DFT results

[LDA] GeSi4C in Imm2 (remark: doubtful): electronic DOS in a window of about ±0.2 eV centered on the Fermi energy = 0.062 states/eV per atom
[r²SCAN] Li8CeO6 in R-3, neutral Li-site vacancy (V_Li) (3-fold site), periodic cell with 30 atoms: net spin magnetisation per cell = 1 Bohr magnetons, maximum site-projected spin moment = 0.121 Bohr magnetons
[PBE+D3(BJ)] γ-InSe in R3m, sheet, 3 layers: cleaving energy = 0.31 J/m^2
[GGA-PBEsol] Na3CuO2 in C2/c: calculated widest gap in the density of states around EF = 1.215 eV, calculated electronic gap between occupied and empty levels = 1.215 eV